r²SCAN gives LuAgSn (P-62m) a T_c using a Morel–Anderson pseudopotential μ* of 0.10 of 0.00 K and a T_c using a Morel–Anderson pseudopotential μ* of 0.16 of 0.00 K.
r²SCAN gives CPV2 MAX phase a T_c using a Morel–Anderson pseudopotential μ* of 0.10 of 0.66 K and a T_c using a Morel–Anderson pseudopotential μ* of 0.16 of 0.00 K.
r²SCAN gives Pd3Ti2 (No. 63) a T_c using a Morel–Anderson pseudopotential μ* of 0.10 of 0.52 K and a T_c using a Morel–Anderson pseudopotential μ* of 0.16 of 0.00 K.
PBEsol + SOC predicts that HfTiN2 (P4/mmm) has a T_c using a Morel–Anderson pseudopotential μ* of 0.10 of 15 K and a T_c using a Morel–Anderson pseudopotential μ* of 0.16 of 9.4 K.
PBEsol + SOC predicts that Cu2HfP2 (No. 164) has a T_c using a Morel–Anderson pseudopotential μ* of 0.10 of 0.00 K and a T_c using a Morel–Anderson pseudopotential μ* of 0.16 of 0.00 K.
PBEsol + SOC gives Al12W (No. 204) a T_c using a Morel–Anderson pseudopotential μ* of 0.10 of 0.16 K and a T_c using a Morel–Anderson pseudopotential μ* of 0.16 of 0.00 K.
r²SCAN predicts that V3C2 (R-3c) has a T_c using a Morel–Anderson pseudopotential μ* of 0.10 of 12 K and a T_c using a Morel–Anderson pseudopotential μ* of 0.16 of 6.5 K.
r²SCAN predicts that GaNi2Y2 (No. 71) has a T_c using a Morel–Anderson pseudopotential μ* of 0.10 of 0.53 K and a T_c using a Morel–Anderson pseudopotential μ* of 0.16 of 0.00 K.
r²SCAN gives In2Pd8S (No. 123) a T_c using a Morel–Anderson pseudopotential μ* of 0.10 of 0.00 K and a T_c using a Morel–Anderson pseudopotential μ* of 0.16 of 0.00 K.
r²SCAN predicts that SrPtGe3 (I4mm) has a T_c using a Morel–Anderson pseudopotential μ* of 0.10 of 0.99 K and a T_c using a Morel–Anderson pseudopotential μ* of 0.16 of 0.19 K.
r²SCAN gives MgNZr3 (No. 221) a T_c using a Morel–Anderson pseudopotential μ* of 0.10 of 0.57 K and a T_c using a Morel–Anderson pseudopotential μ* of 0.16 of 0.00 K.
r²SCAN predicts that silver subfluoride (Ag2F) (P-3m1) has a T_c using a Morel–Anderson pseudopotential μ* of 0.10 of 0.00 K and a T_c using a Morel–Anderson pseudopotential μ* of 0.16 of 0.00 K.